{"compound": "clean TiN(100) surface", "system": "reaction TiI4 → TiI3* + I* at a full inhibitor layer of butanethiol (bound by BuSH → C4H9S* + ½ H2; 5.6 per nm²), less one molecule per cell,, 1.78 nm² surface unit cell", "method": "r2SCAN+rVV10", "remark": "the inhibitors move aside, over an unknown barrier; the reference layer relaxed to a lower form", "d_short(Ti-I) of the reacting pairs at the TS [angstrom]": 3.73, "longer forming-or-breaking Ti-I distance at the TS [angstrom]": 4.17}